Within LAK on r²SCAN geometries, an In atom (neighbours O at 2.11, 2.12, 2.22, 2.24 and 2.29 Å; nearest metal Zn at 3.00 Å; 4.64 Å from the defect) at an O vacancy (charge +1; the missing O was bonded to 1 In, 1 Ga and 2 Zn; nearest metals Ga at 1.9 Å, Zn at 2.0 Å, Zn at 2.3 Å, In at 2.5 Å and Zn at 3.0 Å) in a-InGaZnO4 (cooling rate 3 K/ps) (remark: a learned potential made the glass; this form is never the stable one in HSE06) is found to have a l = 0 component of the spin population in the atom's PAW augmentation sphere of 0.006 electrons, a spin-up minus spin-down p occupancy of the atom's PAW sphere of 0.004 electrons and a d-orbital spin population in the atom's PAW sphere of 0.001 electrons.